{"formula": "second intermediate in the aqueous cleavage of the Si-O bond of Si(OH)2-O in the ring Si(OH)2O(SiH2O)4 (a cluster model of SiO2) by water", "case": "3 further explicit waters, in pure water, associative path; at this point: adduct", "xc": "B3LYP-D4/C-PCM", "Si-O distance (bond to the leaving group) [Å]": 1.811}
{"formula": "product complex of the gas-phase ligand exchange Cu(dmap)2 + Si2H6 → CuH(dmap) + CH3N(CH3)CH2CH(CH3)OSiH2SiH3", "case": "doublet; dmap: 1-dimethylamino-2-propoxide", "xc": "ωB97X-D3(BJ)", "Si-O distance (bond that the reaction forms) [Å]": 1.74, "Si-O Mayer bond order (bond that the reaction forms)": 0.79}
{"formula": "first intermediate in the aqueous cleavage of the Si-O bond of Si(CH2SiH3)(OH)2-OSiH3 (a cluster model of a low-k film or a silane's monolayer) by HF with H3O⁺", "case": "3 further explicit waters, etchant at 1 mol/L, its parts already together, associative path; at this point: adduct", "xc": "B3LYP-D4/C-PCM", "Si-O distance (bond to the leaving group) [Å]": 1.650, "Si-F distance (new bond) [Å]": 1.693, "angle between the new bond and the bond to the leaving group [degrees]": 94}
{"formula": "the third transition state in the aqueous cleavage of the Si-O bond of Si(OH)F2-OSiH3 (a cluster model of SiO2) by HF2⁻ with NH4⁺", "case": "3 further explicit waters, etchant at 1 mol/L, its parts already together, associative path; at this point: 2 H transfers", "xc": "B3LYP-D4/C-PCM", "Si-O distance (bond to the leaving group) [Å]": 1.793, "magnitude of the imaginary frequency [cm-1]": 668}